First-principles data

## InSiCN [P3m1]
LDA results
theoretical band-gap energy: 1.70 eV

## InAl2Sb3 [Imm2]
HLE17 results
theoretical band-gap energy: 0.83 eV